First-principles data

Within r2SCAN, Zn2Al2N2SO (space group Pm) is found to have an E_form of -1.3 eV atom⁻¹. Within LDA, Ga4SnSb2Se (space group I-42m) (remark: doubtful: it includes the strain energy of another functional's geometry) is found to have an E_form of -0.2 eV atom⁻¹. Within MACE-MPA-0 (machine-learned potential), Co3Ni3Ge2Si4 (space group Pm) is found to have an E_form of -0.3 eV atom⁻¹. V3CrN4 (space group R-3m) was studied in SevenNet-l3i5 (machine-learned potential), where its E_form equals -0.9 eV atom⁻¹.